Calculated properties

amorphous InGaZnO4 (cooled at 3 K/ps), O atom (neighbours In at 2.19 Å (which has 4 O), In at 2.20 Å (5 O), In at 2.22 Å (5 O), In at 2.30 Å (6 O); 2.65 Å from the defect) at an O vacancy holding one H (charge +1; as H on metal; the missing O was bonded to 2 In and 1 Zn; nearest metals Zn at 1.8 Å, In at 2.1 Å, In at 2.1 Å, Ga at 3.3 Å and Zn at 3.5 Å) | LAK on r²SCAN geometries (remark: such values missed their lab check; a learned potential made the glass) | NQCC C_Q for ¹⁷O: 3.04 MHz | ηQ: 0.38